DFT results

We ran GGA-PBE on a Bi-for-Si substitution (BiSi) in Cu2 Hg1 Se4 Si1 (space group I4̄) (1 in 4) and found that its length of lattice vector a is 5.782 angstrom, its unit-cell parameter c is 11.63 angstrom, its mean distance between the dopant and its 4 nearest neighbours is 2.770 angstrom and its ΔV/V (per-atom volumes) is 3.577 %.
We ran PBE+D3(BJ) on In1 Sb3 Se2 Te4 (space group P1) and found that its length of lattice vector a is 4.199 angstrom, its cell parameter along the b axis is 7.200 angstrom and its unit-cell parameter c is 10.10 angstrom.
When Pd2 Pt3 (space group R3̄m) is calculated with GGA-PBEsol, the length of lattice vector a is 2.750 angstrom, the unit-cell parameter c is 33.87 angstrom, the mass density is 17.92 g/cm^3, the average distance from each atom to its closest neighbor is 2.750 angstrom and the min. internuclear distance is 2.750 angstrom.
When a Si-for-Ga substitution (SiGa) (site 1 of 2) in defect chalcopyrite cadmium gallium selenide (under -0.5% of biaxial strain in the (001) plane, 25% Si) is calculated with GGA-PBE, the length of lattice vector a is 5.839 angstrom, the unit-cell parameter c is 11.18 angstrom, the mean distance between the dopant and its 4 nearest neighbours is 2.344 angstrom and the ΔV/V (per-atom volumes) is 1.134 %.
We ran PBE+D3(BJ) on Ga2 S1 Se1 (space group P6₃mc) (under -1.5% of biaxial strain in the (0001) plane) and found that its length of lattice vector a is 3.625 angstrom and its unit-cell parameter c is 15.79 angstrom.
When Ag substituting for Pt (next to 2 Au and 10 Pt) in Pt3Au (space group Cmmm) (8.33% Ag) is calculated with GGA-PBEsol, the length of lattice vector a is 5.555 angstrom, the cell parameter along the b axis is 8.022 angstrom, the unit-cell parameter c is 2.792 angstrom, the mean distance between the dopant and its 12 nearest neighbours is 2.813 angstrom and the ΔV/V (per-atom volumes) is 0.592 %.
We ran GGA-PBEsol on Pb4 S1 Se3 (space group R3̄m) and found that its length of lattice vector a is 4.279 angstrom and its unit-cell parameter c is 41.93 angstrom.
We ran GGA-PBEsol on a Ga-for-Hf substitution (GaHf) in Hf1 Mg2 O6 Si1 (space group R3) (1 in 4) and found that its length of lattice vector a is 5.022 angstrom, its unit-cell parameter c is 13.51 angstrom, its mean distance between the dopant and its 6 nearest neighbours is 2.019 angstrom and its ΔV/V (per-atom volumes) is -1.010 %.
We ran GGA-PBEsol on Hg1 Mg1 S2 (space group R3m) and found that its length of lattice vector a is 4.097 angstrom and its unit-cell parameter c is 19.77 angstrom.
We ran rev-vdW-DF2 on Bi substituting for Te in trigonal Te (space group P3221) (under +1.6% of biaxial strain in the (0001) plane, 5.56% Bi) and found that its length of lattice vector a is 4.464 angstrom, its unit-cell parameter c is 5.908 angstrom, its mean distance between the dopant and its 2 nearest neighbours is 3.013 angstrom and its ΔV/V (per-atom volumes) is -0.462 %.
We ran GGA-PBEsol on LiAuAsCl (space group Pmmn) and found that its length of lattice vector a is 4.755 angstrom, its cell parameter along the b axis is 4.763 angstrom and its unit-cell parameter c is 6.958 angstrom.
When a Se-for-N substitution (SeN) (site 3 of 4) in Al1 In5 N6 (space group R3) (1 in 12) is calculated with GGA-PBE, the length of lattice vector a is 6.163 angstrom, the unit-cell parameter c is 17.56 angstrom, the mean distance between the dopant and its 4 nearest neighbours is 2.588 angstrom and the ΔV/V (per-atom volumes) is 6.840 %.